Compound	Symmetry	System	Theory	Remark	Result
BN	-	recoiling N atom, hexagonal BN structure, bonded to 3 B, 192-atom cell at 0 K, at r2SCAN+rVV10's lattice, kicked about 3° off [0001], 88° from pointing at a bonded neighbour, on a line that passes 0.2 Å from the B atom 3.2 Å ahead	r2SCAN molecular dynamics	not checked against measurements	threshold displacement energy (for any lasting damage) 31.1 eV; threshold displacement energy (for a Frenkel pair, not necessarily of the struck atom) 31.1 eV
GaSb	F-43m	Sb primary knock-on atom (PKA), bonded to 4 Ga, 144-atom cell at 0 K, kicked along [0.17 -1 0.01], 48° from pointing at a bonded neighbour, on a line that passes 1.8 Å from the Ga atom 4.8 Å ahead	r2SCAN molecular dynamics	not checked against measurements	threshold displacement energy (for any lasting damage) 15.0 eV